First-principles data

| Crystal | Space group | System | Functional | Remark | Result |
|---|---|---|---|---|---|
| Co_i in amorphous Sc2O3 | - | net charge -1, mean of per-cell minimum-energy sites | r2SCAN meta-GGA | this method missed its lab check; a learned potential made the glass | distance from Co to its nearest atom 1.89 Å |
| amorphous phase of In-Ga-Zn-O with 4:1:1 cation stoichiometry | - | In atom (bonded to 5 O at 2.06 to 2.52 Å), non-defective cell, melt-quench realization 6 | HSE06 on r2SCAN geometries | such values missed their lab check, which had only other elements; a learned potential made the glass | quadrupole coupling C_Q of ¹¹⁵In -214 MHz |
| gaseous P(NMe2) | - | name: (dimethylamido)phosphorus | binary-encounter-Bethe (BEB) theory on Hartree-Fock orbitals with an ωB97M-V threshold | this method missed its lab check | peak total electron-impact ionization cross section 11.8 Å² |
| hydroxylated monoclinic HfO2(-111) surface bearing 2.3 terminal OH and 2.3 bridging OH per nm² | - | reaction OH* + MeOH → OMe* + H2O (surface group's replacement), simulation cell of area 1.31 nm² | rev-vdW-DF2//r2SCAN+rVV10 | not checked against measurements | adsorption energy before reaction (negative if bound) -1.32 eV; reaction energy (from the separated reactants to the separated products) -0.02 eV; reaction energy (from the separated reactants to the adsorbed products, before desorption) -1.02 eV; desorption energy of the gaseous product 0.99 eV |
| CCHCHC(O)CCHCHC(ads) → CCHCHCO(ads) + CCHCHC(ads) on Pt(111) | - | - | rev-vdW-DF2 | not checked against measurements | reaction energy (each species adsorbed separately) -0.47 eV |
| Ta substituting for Si at the (131) twin boundary in C54 TiSi2 | - | one solute atom per 0.73 nm², with a the shortest axis and c the longest | RPBE | not checked against measurements | Rice-Wang change in the work of separation per solute atom (negative if embrittling) (solute at its most stable site on either fracture surface) -0.03 eV |
| a Ga dangling bond (backed by three As) near the interface of HfO2 on GaAs(110) | - | 1.0 Å into the GaAs from interface 2, the lower (110) face of GaAs against HfO2, total charge 0, reaction: Ga• + NH3 → Ga-NH2 + H | HSE06 hybrid DFT | one path at one site in one model; the released atom ends up bonded, not free; not checked against measurements | reverse barrier 0.99 eV |
| 4H-SiC | - | C interstitial complexed with vanadium replacing Si, 4H polytype, charge +2, spin 1/2, on the quasi-cubic site of Si, about Cs symmetry, nucleus: V with 5 C at 1.78 to 2.13 Å and 3 Si at 2.47 to 2.56 Å, part of the defect and with the most spin | r2SCAN on HSE06 geometries | transition-metal guests' couplings missed their lab check; the orbital term is left out, and may be large | axial ⁵¹V hyperfine coupling b (A∥ = a + 2b) -30.4 MHz |
| Si-for-Mo substitution at the commensurate tetragonal MoSi2(110)/β-Si3N4(0001) interface | - | antisite areal density 1/0.53 nm⁻², 3:1 coincidence-site supercell, twisted by 29.9°, with 3.1% and 2.8% strain on Si3N4 | DFT (PBEsol) | the same calculation in r2SCAN missed its lab check; an idealized interface, with no sites tried inside the Si3N4; the two sides sheared, so it depends on the coverage; the fracture surfaces are metastable; includes a transfer of charge that parted faces wouldn't have | Rice-Wang change in the work of separation per antisite atom (negative if embrittling) (antisite atom on the Si3N4 fracture surface) -0.59 eV |
| [Ir(C5H7O2)(H2O)4]²⁺ complex in water | - | octahedral, singlet, ligand bound by 2 carbonyl O; ligand, in any protonation state: acetylacetonate | ωB97M-V/SMD//B3LYP-D4 with no outer waters | - | HOMO energy -9.182 eV; LUMO energy (may be a diffuse state) 0.275 eV; continuum solvation energy -855.8 kJ/mol; dipole moment (about the center of mass) 4.30 D |
| pristine (0001) facet of alpha-Al2O3 | - | band of the antisymmetric Si-C stretch of CH3 bonded to Si (mixed with the rock of CH3 bonded to Si; skeletal bend at Si bonded to two C, N and O; the higher in wavenumber of 2 such; one mode per cell) at the reacting site after the step SiMe2(NMe2)2 → SiMe2(NMe2)* + NMe2*, simulation cell of 1.4 nm² | DFT (PBEsol) | other bonds also changed, which the equation doesn't show; the product may have lower forms | mean length of the stretching bonds 1.842 Å |
| TiB2 (titanium boride) | P6/mmm | Mn in solid solution, chemical potentials bounded by the elemental phases or spontaneous vacancy formation, competing compounds not considered | PBEsol on r2SCAN geometries | not checked against measurements; may not be converged with the cell's size; this route is in doubt | equilibrium activation energy of diffusion as an interstitial, from its most stable site (Ti-rich) 5.41 eV; equilibrium activation energy of diffusion as an interstitial, from its most stable site (B-rich) 8.79 eV |